Simulation summary

formula; space group; system; functional; remark; result
MoTaS3Se; P1, triclinic; substitutional W impurity at the Mo site (W(Mo)) (next to 3 S and 3 Se), 1/4 substitution; rVV10; -; electronic DOS in a window of about ±0.4 eV centered on the Fermi energy 0.518 states/eV per atom
L-Mg2NF(110); -; film thickness 8.9 Å; HSE06; -; ionization potential (IP) 4.68 eV
HgCd4SeTe4; Cm, monoclinic; -; PBEsol; -; bulk modulus K 43 GPa
Ca3AgIn2; P4/mmm; (110) surface, 7.8 Å film; r²SCAN; -; E_vac − E_F 3.31 eV
Ti2Si5C7; R3m, rhombohedral; -; PET-OMat-S (machine-learned potential); -; "VRH shear modulus G 99.06 GPa; aggregate Young's modulus Y (VRH) 252.3 GPa; C11 376.9 GPa; C12 103.0 GPa; C13 77.29 GPa; C33 402.0 GPa"
BiNiAu; F-43m, cubic; neutral Bi-site vacancy (V(Bi)), periodic cell with 24 atoms; r²SCAN; -; electronic DOS in a window of about ±0.4 eV centered on the Fermi energy 0.624 states/eV per atom
W4TaGe2Si8; I4/mmm, tetragonal; substitutional As impurity at the Ge site (As(Ge)), 12.5% As substitution; r²SCAN; -; "lattice constant a 3.242 Å; unit-cell edge length c 39.75 Å; average bond length at the dopant site (10 nearest neighbors) 2.708 Å; relative variation of the volume per atom 0.045 %"
D019 Ir3Mo; -; substitutional Si impurity at the Ir site (Si(Ir)), 1/18 substitution; HSE06; -; electronic DOS in a window of about ±0.4 eV centered on the Fermi energy 0.499 states/eV per atom
AlPd; -; (110) slab, around 10 angstroms thick, outermost aluminum swapped out for zinc; r²SCAN; -; calculated bandgap 0.00 eV
AlB2-type TiB2; -; -; TPSS; -; electronic DOS in a window of about ±0.4 eV centered on the Fermi energy 0.136 states/eV per atom
Ba6PdAg5; Cmmm; (100) surface, 8.4 Å film; HISS; doubtful: it includes the strain energy of another functional's geometry; surface energy γ 0.41 J/m^2
Pd5Pt(100); C2/m, monoclinic; film thickness 6.7 Å; HSE06; doubtful: it includes the strain energy of another functional's geometry; surface energy γ 1.40 J/m^2
Al3IrCa3Si2; P-62m, hexagonal; -; PBEsol; -; calculated bandgap 0.00 eV
ScPS4; -; substitutional Ti impurity at the Sc site (Ti(Sc)) in a sheet, 1/6 substitution; r²SCAN+rVV10; -; "total spin moment m_s of the cell 1 Bohr magnetons; largest local spin magnetic moment μ_spin 0.825 Bohr magnetons"
V3Al; Pm-3n; Sn substituting for Al, 1 in 8; PBEsol; -; electronic DOS in a window of about ±0.4 eV centered on the Fermi energy 1.452 states/eV per atom
Au3Pd2Ca2(001); C2/m, monoclinic; film thickness 6.4 Å; r²SCAN+SOC; -; E_vac − E_F 4.49 eV